Si5C3SnGe in Cm by DFT-PBEsol (remark: doubtful: the cell and its end members may not have kept one structure) → mixing enthalpy with respect to Cm Si5C3Ge2 and Cm Si5C3Sn2 13.61 meV/atom